Simulation summary

| Crystal | Case | Functional | Remark | ΔBE(Ga 2p) relative to the Ga mean in the defect-free film [eV] |
|---|---|---|---|---|
| amorphous Ga$_2$O$_3$ (a-Ga$_2$O$_3$) | Ga atom (with a share of the trapped electrons; neighbours O at 1.87, 1.90 and 1.94 Å; nearest metal Ga at 2.39 Å; 4.55 Å from the defect) at interstitial H (charge -1; as a hydroxyl; nearest metals Ga at 2.5 Å, Ga at 2.5 Å, Ga at 2.8 Å, Ga at 3.0 Å and Ga at 3.0 Å) | r2SCAN ΔSCF | not checked against measurements; a learned potential made the glass; metals trap two of the electrons, and in HSE06 such forms are almost never as stable as charge +1; includes a lasting rearrangement of the glass; without the cell's charged background, about 0.2 eV higher per unit of positive charge | -0.29 |